Computed values

Ti2V (space group P-3m1)
functional: DFT (PBEsol)
density of states N(E) averaged over approximately EF ± 0.2 eV: 1.847 states/eV per atom
mean carrier speed at the Fermi energy: 2.284 10⁵ m/s
Hill shear modulus: 30.30 GPa
Young's modulus (Voigt–Reuss–Hill average): 84.57 GPa
C11: 178.2 GPa
C12: 127.4 GPa

Al1 In2 P2 Sb2 Ti1 (space group P1, No. 1)
functional: r2SCAN+rVV10
density of states N(E) averaged over approximately EF ± 0.2 eV: 0.146 states/eV per atom
degree of spin polarisation around EF: 99.87 %
largest local spin magnetic moment μ_spin: 0.827 μ_B

NiAs-type ScTe (space group P63/mmc), -2% biaxial strain in the (11-20) plane
functional: OFR2
density of states N(E) averaged over approximately EF ± 0.2 eV: 0.769 states/eV per atom
strain energy per atom: 7.707 meV/atom
mean biaxial stress (tension positive): -2.369 GPa

Mg-Rh-Zn compound MgRhZn (space group Amm2, No. 38), +3% isotropic strain within the (100) plane
functional: DFT (PBEsol)
density of states N(E) averaged over approximately EF ± 0.2 eV: 0.259 states/eV per atom
strain energy per atom: 17.50 meV/atom
mean biaxial stress (tension positive): 6.021 GPa

Ni-Cu-Al compound NiCuAl (space group Imma, No. 74), same cell size and shape as TiCuAl
functional: optB86b-vdW
density of states N(E) averaged over approximately EF ± 0.2 eV: 0.519 states/eV per atom

Ru-Co-Al compound Ru2CoAl3 (space group P-3m1, No. 164)
functional: rSCAN
density of states N(E) averaged over approximately EF ± 0.2 eV: 0.624 states/eV per atom

V-Cr-Ir-Mn compound VCrIr3Mn3 (space group P-6m2, No. 187)
functional: DFT (PBEsol)
density of states N(E) averaged over approximately EF ± 0.2 eV: 1.297 states/eV per atom

C1 Sc1 Te1 Y1 (space group P6_3mc, No. 186), same cell size and shape as YScCSe
functional: mBEEF
density of states N(E) averaged over approximately EF ± 0.2 eV: 0.118 states/eV per atom